Within LAK on r2SCAN geometries, a Ga atom (bonded to 4 O; 3.80 Å from the defect) at interstitial H (charge -1; as H on metal; nearest metals Ga at 1.8 Å, In at 2.0 Å, Zn at 2.3 Å, Ga at 2.9 Å and In at 3.2 Å) in glassy InGaZnO4 (remark: such values missed their lab check; a learned potential made the glass; usually not the lowest form at this charge; includes a lasting rearrangement of the glass; the sign means little, as η is near 1) is found to have a quadrupole coupling C_Q of ⁷¹Ga of 17.4 MHz.